{"compound": "gas-phase ligand exchange Nb((CH3)3CN)(N(CH3)2)3 + BCl3 → Nb((CH3)3CN)(N(CH3)2)2Cl + BCl2N(CH3)2", "method": "PW6B95-D3(BJ)//ωB97X-D3(BJ)", "remark": "not checked against measurements", "enthalpy change at 298 K from the separated reactants to the singlet activated complex of step 2 of 2 [kJ/mol]": -149.8}
{"compound": "gas-phase ligand exchange Ir(acac)(cod) + SiH(CH3)3 → IrH(cod) + Si(CH3)3(OC(CH3)(CHC(CH3)(O)))", "system": "acac: acetylacetonate, cod: 1,5-cyclooctadiene", "method": "PW6B95-D3(BJ)//ωB97X-D3(BJ)", "remark": "not checked against measurements; one step's saddle wasn't found in DFT", "enthalpy change at 298 K from the separated reactants to the singlet activated complex of step 2 of 2 [kJ/mol]": 95.7}
{"compound": "gas-phase proton-transfer reaction MoO(NH2)2Cl2 + NH3 → MoO(NH2)3Cl + HCl", "method": "CCSD(T)//ωB97X-D3(BJ)", "remark": "the same calculation in ωB97M-V missed its lab check on activation energies; a lower saddle may exist; its basis overbinds saddles with such heavy atoms, so the barrier is probably too low", "enthalpy change at 298 K from the separated reactants to the singlet activated complex of step 1 of 2 [kJ/mol]": 45.8}
{"compound": "gas-phase ligand exchange Ir(acac)(cod) + Al(CH3)3 → Ir(CH3)(cod) + Al(acac)(CH3)2", "system": "acac: acetylacetonate, cod: 1,5-cyclooctadiene", "method": "PW6B95-D3(BJ)//ωB97X-D3(BJ)", "remark": "not checked against measurements; a lower saddle may exist", "enthalpy change at 298 K from the separated reactants to the singlet activated complex of step 1 of 2 [kJ/mol]": -53.0}